First-principles data

At the rev-vdW-DF2 level, the reaction PH* → H* + P* on Al/Ru-terminated RuAl(110) shows a P-H bond length in the transition state (breaking bond) of 2.03 Å, an abs(ν_imag) at the TS, rigid slab of 828 cm^-1, a Q_ads^TS (Bader, net) of -0.72 e and a zero-point energy correction to the forward activation energy of -0.07 eV.